1. α-cristobalite SiO2(101) slab with a surface concentration of 4.9 F atoms per nm², ligand transfer F* + GaCl3 → Cl* + GaFCl2, which hands Cl to a top Si atom (originally bonded to 3 O and 1 F), 1.63 nm² supercell: transition-state theory on RPBE//r2SCAN+rVV10 (remark: r2SCAN+rVV10 missed its lab check on barriers; a higher saddle may lie on the way) common logarithm of the reaction frequency per free site in s⁻¹ at 150 °C, gas supplied at 1 Torr -17.8, common logarithm of the reaction frequency per free site in s⁻¹ at 250 °C, gas supplied at 1 Torr -14.2, common logarithm of the reaction frequency per free site in s⁻¹ at 350 °C, gas supplied at 1 Torr -11.8